DD-PBE0 on HSE06 geometries predicts that a nearest-neighbor O_i–Ti_Hf pair in orthorhombic HfO2 [#29] (charge -1, spin 1/2, about C1 symmetry, nucleus: Ti with 7 O at 1.86 to 2.44 Å, part of the defect, 2.96 Å from the atom with the most spin) (remark: this charge is never the stable one; the electron may be partly the host's own) has a net spin on the atom (in its Voronoi cell) of -0.015 electrons. HSE06 gives Si_i in 4H-SiC [#186] (4H polytype, charge +1, spin 1/2, about C1 symmetry, nucleus: Si with 4 C at 1.82 to 2.02 Å and 1 Si at 2.36 Å, with the most spin) (remark: this charge is never the stable one; probably depends on the cell's size; sensitive to the k-mesh) a net spin on the atom (in its Voronoi cell) of 0.068 electrons, a net s spin on the atom (in its PAW sphere) of 0.003 electrons, a net p spin on the atom (in its PAW sphere) of 0.018 electrons and a net d spin on the atom (in its PAW sphere) of 0.006 electrons.